Calculated properties

| Crystal | Case | Method | Remark | Result |
|---|---|---|---|---|
| vapor-phase conversion of Rh(CH2CHCH2)3 and SiH3N(CH3)2 into Rh(CH2CHCH2)2(N(CH3)2) and SiH3CH2CHCH2 via exchange of ligands | - | PBE0-D3(BJ)//ωB97X-D3(BJ) | not checked against measurements | enthalpy change at 298 K from the separated reactants to the singlet activated complex of step 1 of 2 117.5 kJ/mol |
| HCl-induced splitting of GaCl2(H2O)-AsH2 (GaAs model cluster) at its Ga–As bond under aqueous conditions | pathway with the new ligand coordinating to the metal first, 3 additional explicit waters, preformed etchant complex at 1 mol/L | ωB97M-V/SMD//B3LYP-D4 | this method missed its lab check; the metal has fewer neighbors than in many solids, so may react far more easily than its film; the metal may hold too few waters; ωB97M-V's barriers on metals are below measured ones | effective activation Gibbs energy at 25 °C (maximum rise above the lowest preceding minimum, reactants included) 49.2 kJ/mol; base-10 logarithm of the per-bond Eyring rate in s⁻¹ at 25 °C and a pre-associated etchant concentration of 1 mol L⁻¹ 4.2 |